- MoRb₄F₁₀ [Cm]: r2SCAN + SOC r2SCAN band gap with spin-orbit coupling 1.24 eV
- C6H9CdCl2N3S [P-1]: r2SCAN + SOC r2SCAN band gap with spin-orbit coupling 3.41 eV
- LaAg2InF8 [P2/m]: r2SCAN + SOC r2SCAN band gap with spin-orbit coupling 2.10 eV
- ScLiKCl₅ [C2/c]: r2SCAN + SOC r2SCAN band gap with spin-orbit coupling 4.10 eV
- Mg₂HF₃ [Amm2]: r2SCAN + SOC r2SCAN band gap with spin-orbit coupling 6.57 eV
- NaRbGe₂As₂ [P3m1]: r2SCAN + SOC r2SCAN band gap with spin-orbit coupling 0.59 eV
- AgRb₃Te₂ [R3̄c]: r2SCAN + SOC r2SCAN band gap with spin-orbit coupling 2.21 eV
- HgAl4O7 [C2/c]: r2SCAN + SOC r2SCAN band gap with spin-orbit coupling 2.73 eV
- RbNaZrS3 [C2/c]: r2SCAN + SOC r2SCAN band gap with spin-orbit coupling 2.32 eV
- C₁₇H₁₇NO₂S [P2₁]: r2SCAN + SOC r2SCAN band gap with spin-orbit coupling 3.42 eV
- CaRbSbCl₆ [P312]: r2SCAN + SOC r2SCAN band gap with spin-orbit coupling 3.51 eV
- Ti₂Tl₂O₅ [C2/m]: r2SCAN + SOC r2SCAN band gap with spin-orbit coupling 2.59 eV